Simulation summary

Within DFT (r2SCAN), Nb12PdAl3 in Pmmm is found to have a unscreened plasma energy of free electrons of 2.88 eV, a least unscreened plasma energy over polarisations of 2.47 eV, a lowest plasmon of 19.17 eV, a plasmonic quality −ε1/ε2 at 633 nm of 0.27, a sunlight absorbed by an opaque piece of 34 % and a daylight through a 10 nm film of 17 %.